Calculated properties

SrIn3Ga (I4mm) / r2SCAN / ⟨q$_{Bader}$⟩(Sr) 1.41 e / ⟨q$_{Bader}$⟩(In) -0.30 e / ⟨q$_{Bader}$⟩(Ga) -0.51 e
cubic Zr$_6$ZnBi (Pm-3) / r2SCAN / ⟨q$_{Bader}$⟩(Zr) 0.49 e / ⟨q$_{Bader}$⟩(Zn) -1.37 e / ⟨q$_{Bader}$⟩(Bi) -1.55 e
triclinic Fe$_6$O$_5$F$_7$ (P1) / r2SCAN+U / ⟨q$_{Bader}$⟩(Fe) 1.93 e / ⟨q$_{Bader}$⟩(O) -1.21 e / ⟨q$_{Bader}$⟩(F) -0.79 e
CsRb2TlCl6 (R-3) / r2SCAN+rVV10 / ⟨q$_{Bader}$⟩(Cs) 0.87 e / ⟨q$_{Bader}$⟩(Rb) 0.88 e / ⟨q$_{Bader}$⟩(Tl) 1.41 e / ⟨q$_{Bader}$⟩(Cl) -0.67 e